According to DFT (PBEsol), the band of the Si-O stretch of OH bonded to Si (mixed with the bend of OH bonded to Si; motion of the slab's own bonds; 5 modes per cell) at the reacting site before the step O-SiMe3* + ZrCl4 → O-ZrCl3* + SiMe3Cl (earlier: SiMe3(NMe2) binds at O-H and loses NMe2 as HNMe2) on α-cristobalite SiO2(101) with 4.9 single silanols per nm² (1.6 nm² cell) has a mean length of the stretching bonds of 1.640 Å.